Computed values

| Formula | Space group | System | Method | Remark | Highest power factor normalised by the relaxation time at room temperature [×10¹⁰ W/(m K² s)] | Highest power factor normalised by the relaxation time at 600 K [×10¹⁰ W/(m K² s)] | Highest power factor normalised by the relaxation time at 900 K [×10¹⁰ W/(m K² s)] |
|---|---|---|---|---|---|---|---|
| Ba7Pd(BO3)6 | R-3 | negative charge carriers (e⁻) | r2SCAN + SOC | The electrons are so heavy that they may hop rather than move in bands, which the calculation assumes | 0.59 | 0.32 | 0.22 |